Pm-3m RbHgF3(110) on P21/c SrNb2O6(010) was studied in r²SCAN+rVV10, where its work of separation equals 1.23 J/m², its shortest distance across equals 2.09 Å and its interface dipole equals -0.41 eV.
Within r²SCAN+rVV10, P-6m2 WC(10-10) on Fd-3m LaMg2(100) is found to have a work of separation of 3.20 J/m², a shortest distance across of 2.27 Å and a contact potential of 2.45 eV.